Calculated properties

* As1 Ni1 Ti1 in Pnma: DFT-r2SCAN average atomic basin volume of titanium from Bader analysis 10.4 Å³, average atomic basin volume of nickel from Bader analysis 12.2 Å³, average atomic basin volume of arsenic from Bader analysis 18.2 Å³
* WIrP in Pnma: DFT-r2SCAN absorptance averaged over the solar spectrum in the opaque limit 46 %, luminous transmittance of a 10 nm thick film 15 %, width of the photon-energy range with hyperbolic dispersion 0.00 eV, average interband dielectric loss factor ε″ over the 800–2500 nm band 21
* SrLa3Ti4O12 in P1: r2SCAN+U atomic volume 12.4 Å^3/atom
* Br1 Cs1 I1 Tl1 in R3m: r2SCAN+rVV10 m* of holes parallel to the (001) plane 4.8 m₀, hole effective mass along the c axis 1.1 m₀
* Na2MgMnO4 in P2/m: r2SCAN+U magnetization M 0.00 μB per atom
* KZnP3O9 in R3: r2SCAN with spin–orbit coupling valence-band spin splitting 0.00 meV, conduction-electron spin splitting 0.00 meV
* Pd1 S6 Ta2 in C2/m: r2SCAN+rVV10 optical absorption per unit volume of a small spherical particle in water between 400 and 700 nm 7.3 μm²/μm³, optical absorption per unit volume of a small spherical particle in water between 700 and 1350 nm 3.9 μm²/μm³
* Ag2 Ca8 Sn1 in C2/m: DFT-r2SCAN per-atom electron population of the occupied Ag(4d) states 9.9, occupied Ag 4d band centre relative to EF -5.17 eV, per-atom electron population of the occupied Sn(5s) states 1.8, occupied Sn 5s band centre relative to EF -7.10 eV, per-atom electron population of the occupied Sn(5p) states 4.4, occupied Sn 5p band centre relative to EF -1.76 eV
* Ba4 Ge1 Si1 in R-3m: DFT-r2SCAN electron density-of-states effective mass 2.2 m₀, Nc at 300 K 8e+19 cm⁻³, gap to the next-higher conduction band 0.32 eV, mh* 0.83 m₀, valence band DOS mass 2.5 m₀, Nv at 300 K 9.8e+19 cm⁻³
* Ca2La4Sb3O2 in I4/mmm: r2SCAN+rVV10 average Bader charge of Ca 1.47 e, average Bader charge of La 1.41 e, average Bader charge of Sb -1.90 e, average Bader charge of O -1.45 e
* S4 Ti2 V1 in C2/m: DFT-r2SCAN elastic stiffness C11 153 GPa, elastic stiffness C12 41.7 GPa, elastic stiffness C13 54.0 GPa, elastic stiffness C22 163 GPa, elastic stiffness C23 35.7 GPa, elastic stiffness C33 152 GPa
* Sr2AuSn in P4/mmm: DFT-r2SCAN Drude plasma energy ħΩ_p 3.91 eV, RMS Fermi velocity 6.16 ×10⁵ m/s, electrical resistivity times electron MFP 22.2 ×10⁻¹⁶ Ω m², min. plasma freq. 2.90 eV, maximum plasma frequency 5.39 eV, resistivity scaling figure of merit ρλ for the best axis 13.7 ×10⁻¹⁶ Ω m²